Computed values

DFT-r2SCAN predicts that the (11-20) surface plane of In2TeO6 (space group #150) (terminated by 2 In, with 2 O beneath and, on the other side, In-terminated, with 4 O beneath) has a γ_avg of 1.32 J/m², an E − E_VBM of occupied surface states of 0.43 eV and a mean direction-averaged surface stress (tensile positive) of -0.8 N/m.

DFT-r2SCAN predicts that the (010) surface plane of monazite-type LaAsO4 (terminated by half a plane of O, with O beneath, from the bulk band edges) has an electron affinity χ of 2.42 eV.

DFT-r2SCAN gives a neutral S monovacancy in NiAs-type TiS (S-rich) an E_form of 4.45 eV.

DFT-r2SCAN gives the (110) surface plane of LaAg8Al4 (space group #139) (terminated by 2 Ag, with 2 Ag and LaAl2 beneath) a WF of 4.30 eV.